Relaxed structures from a DFT study of one impact of a neutral 25 eV Ar atom on initially bare monoclinic HfO2(-111), after adding 10.7 HF per nm²; incident along the normal, on a line that passes 1.26 Å from H 0.3 Å below the top and 1.79 Å from F 0.2 Å below the top

They can include metastable forms, forms that only their symmetry keeps from distorting, and reference structures, such as a clean host or a free molecule. Many lattices were held, and may come from another functional. Learned potentials proposed many of the starting structures, and made any amorphous part.

A slab (14 F, 14 H, 36 Hf and 72 O atoms), relaxed in r2SCAN with the first 27 atoms held:
136
Lattice="11.8704 0 0 -4.9449 11.0328 0 0 0 26.6" pbc="T T F"
O 7.925 3.174 2
O 2.319 6.852 2
O -3.286 10.529 2
O 10.59 0.415 2.448
O 4.985 4.093 2.448
O -0.62 7.771 2.448
O 4.385 0.5 2.553
O -1.22 4.177 2.553
O 5.045 7.855 2.553
O 8.164 0.628 2.949
Hf 9.442 2.306 2.904
O 2.559 4.306 2.949
Hf 3.837 5.984 2.904
O -3.046 7.983 2.949
Hf -1.768 9.662 2.904
O 1.771 1.988 3.136
O 8.036 5.665 3.136
O 2.431 9.343 3.136
Hf 3.791 2.556 3.16
Hf -1.815 6.234 3.16
Hf 4.451 9.911 3.16
Hf 6.25 0.095 3.445
Hf 0.579 0.316 3.425
Hf 0.645 3.773 3.445
Hf 6.844 3.994 3.425
Hf 6.91 7.45 3.445
Hf 1.239 7.671 3.425
O 5.829 2.096 3.947
O 6.503 9.449 3.95
O 0.217 5.775 3.952
O -0.582 2.207 4.168
O 5.697 5.885 4.16
O 0.082 9.562 4.183
O 8.522 3.063 4.506
O 2.918 6.741 4.489
O -2.67 10.42 4.512
O 3.713 2.883 5.127
O -1.892 6.577 5.131
O 4.387 10.241 5.128
O 6.636 0.163 5.487
O 1.012 3.847 5.508
O 7.315 7.516 5.52
O 0.236 0.273 5.729
O 6.506 3.946 5.725
O 0.888 7.624 5.723
Hf 5.471 2.028 6.043
Hf 6.186 9.373 6.038
Hf -0.136 5.707 6.068
O 4.896 7.789 6.222
Hf 0.373 9.583 6.243
O 4.243 0.407 6.281
Hf -0.297 2.254 6.295
O -1.401 4.079 6.276
Hf 5.984 5.921 6.254
Hf 8.523 3.468 6.518
Hf 2.926 7.206 6.522
Hf -2.673 10.861 6.529
O 9.631 1.657 6.573
O 4.064 5.37 6.568
O -1.526 9.034 6.626
Hf 8.347 0.094 6.746
Hf 2.764 3.811 6.763
Hf -2.827 7.465 6.807
O 1.742 1.85 7.054
O 8.015 5.468 7.122
O 2.366 9.224 7.093
O 7.193 1.901 7.289
O 1.634 5.595 7.275
O -3.948 9.319 7.312
O 4.508 2.934 7.594
O -1.194 6.488 7.613
O 5.158 10.25 7.589
O -0.321 2.575 8.394
O 6.033 6.354 8.354
F 0.46 10.119 8.391
O 3.258 7.298 8.564
O 2.629 0.045 8.685
O 8.821 3.449 8.745
H 5.141 6.309 8.77
O 2.46 3.705 8.863
O -3.244 7.363 8.892
O 3.121 11.029 8.877
O 0.784 7.512 9.088
Hf 1.4 1.74 9.184
Hf 7.768 5.349 9.237
H 6.069 7.928 9.213
Hf 2.204 8.928 9.29
Hf 7.478 1.924 9.529
Hf 2.015 5.8 9.51
Hf 5.212 10.548 9.519
O 5.481 1.378 9.6
Hf 4.493 3.224 9.592
O 6.464 3.793 9.568
Hf -1.122 6.951 9.644
O 6.298 8.794 9.625
O 0.225 0.09 9.677
Hf -3.499 9.359 9.67
O 0.097 5.145 9.766
F 4.156 5.274 9.843
O -1.454 8.948 9.802
Hf -1.23 3.622 9.995
O -2.363 5.366 10.242
Hf -0.742 10.853 10.185
O 9.633 1.503 10.35
O 3.131 1.812 10.49
O 3.889 9.375 10.599
O 0.476 2.605 10.82
O 1.012 9.804 10.802
F 2.39 7.328 10.921
O 6.918 6.141 11.097
H 4.148 8.584 11.106
F -2.524 10.606 11.243
H 9.539 1.541 11.324
H 2.901 2.035 11.439
F 2.268 4.778 11.396
H 7.327 7.01 11.394
F -3.702 8.37 11.391
F 7.298 1.717 11.493
H 6.05 6.013 11.549
H 0.828 2.752 11.712
F 4.752 3.501 11.71
F -0.638 7.131 11.675
H 1.008 9.357 11.665
F 10.213 3.518 11.974
H 5.669 1.002 12.198
O 4.802 0.529 12.275
F 4.58 6.01 12.638
H -0.608 6.25 12.576
H 4.202 1.101 12.796
F 2.661 2.579 12.919
H -1.006 4.638 12.915
Hf 3.494 4.449 13.104
O -0.594 5.457 13.336
H 0.351 5.281 13.616
F 1.929 5.167 14.048
F 4.503 3.91 14.622

A slab after an impact (13 F, 11 H, 36 Hf and 71 O atoms), relaxed in r2SCAN with the first 27 atoms held:
131
Lattice="11.8704 0 0 -4.9449 11.0328 0 0 0 26.6" pbc="T T F"
O 7.925 3.174 2
O 2.319 6.852 2
O -3.286 10.529 2
O 10.59 0.415 2.448
O 4.985 4.093 2.448
O -0.62 7.771 2.448
O 4.385 0.5 2.553
O -1.22 4.177 2.553
O 5.045 7.855 2.553
O 8.164 0.628 2.949
Hf 9.442 2.306 2.904
O 2.559 4.306 2.949
Hf 3.837 5.984 2.904
O -3.046 7.983 2.949
Hf -1.768 9.662 2.904
O 1.771 1.988 3.136
O 8.036 5.665 3.136
O 2.431 9.343 3.136
Hf 3.791 2.556 3.16
Hf -1.815 6.234 3.16
Hf 4.451 9.911 3.16
Hf 6.25 0.095 3.445
Hf 0.579 0.316 3.425
Hf 0.645 3.773 3.445
Hf 6.844 3.994 3.425
Hf 6.91 7.45 3.445
Hf 1.239 7.671 3.425
O 5.828 2.097 3.946
O 6.499 9.451 3.949
O 0.214 5.773 3.963
O -0.58 2.21 4.17
O 5.695 5.884 4.16
O 0.083 9.55 4.169
O 8.526 3.071 4.503
O 2.919 6.746 4.498
O -2.674 10.408 4.505
O 3.714 2.9 5.131
O -1.887 6.567 5.134
O 4.377 10.238 5.128
O 6.629 0.158 5.481
O 1.022 3.844 5.518
O 7.307 7.508 5.511
O 0.242 0.275 5.723
O 6.504 3.947 5.726
O 0.887 7.609 5.743
Hf 5.47 2.03 6.044
Hf 6.164 9.373 6.028
Hf -0.121 5.695 6.09
O 4.232 0.41 6.249
O 4.89 7.791 6.242
Hf 0.383 9.566 6.208
Hf -0.295 2.252 6.303
O -1.395 4.079 6.29
Hf 5.976 5.916 6.254
Hf 8.525 3.464 6.513
Hf -2.671 10.868 6.505
O 9.632 1.662 6.568
O 4.06 5.367 6.589
Hf 2.921 7.219 6.57
O -1.528 9.032 6.637
Hf 8.338 0.086 6.759
Hf 2.776 3.795 6.792
Hf -2.811 7.44 6.777
O 1.755 1.843 7.06
O 8.019 5.471 7.123
O 2.347 9.242 7.116
O 7.202 1.9 7.273
O 1.634 5.568 7.324
O -3.96 9.3 7.277
O 4.505 2.91 7.61
O -1.185 6.499 7.628
O 5.168 10.288 7.578
F 0.386 10.139 8.29
O -0.302 2.549 8.409
O 6.032 6.348 8.353
O 3.229 7.299 8.588
O 8.833 3.465 8.743
O -2.361 11.022 8.664
H 5.15 6.258 8.786
O 8.079 0.008 8.9
O 2.49 3.623 8.943
O -3.233 7.361 8.89
H 6.004 7.912 9.079
Hf 1.417 1.725 9.201
Hf 7.771 5.355 9.236
O 0.755 7.56 9.162
Hf 7.536 1.966 9.533
O 6.441 3.837 9.537
Hf 2.024 5.835 9.541
O 6.251 8.765 9.513
Hf 2.176 8.986 9.462
Hf -3.564 9.342 9.49
Hf 5.212 10.548 9.523
O 5.54 1.422 9.597
Hf 4.509 3.189 9.635
O 0.237 0.072 9.716
Hf -1.129 6.968 9.692
O 0.096 5.167 9.759
F 4.153 5.255 9.837
Hf -1.193 3.628 10.015
O -1.571 9.011 10.015
Hf -0.554 10.782 10.012
O -2.359 5.364 10.243
O 9.696 1.506 10.34
O 3.139 1.478 10.646
O 3.924 9.417 10.665
O 0.537 2.624 10.821
O 0.992 9.94 10.763
F 2.423 7.372 10.943
O 6.95 6.253 11.106
H 4.177 8.645 11.201
H 9.547 1.551 11.308
F 2.242 4.885 11.419
H 7.283 7.142 11.394
F -3.833 8.8 11.379
F 7.476 2.09 11.455
H 2.957 1.83 11.564
H 6.117 6.056 11.606
H 0.937 2.781 11.698
F 4.616 3.422 11.712
F -0.708 7.073 11.702
F -1.568 3.535 11.989
F 4.659 5.916 12.675
H -0.63 6.22 12.66
F 2.413 2.706 12.893
H -0.946 4.616 12.998
Hf 3.437 4.442 13.141
O -0.583 5.452 13.428
H 0.375 5.331 13.703
F 1.944 5.302 14.075
F 4.384 3.838 14.665
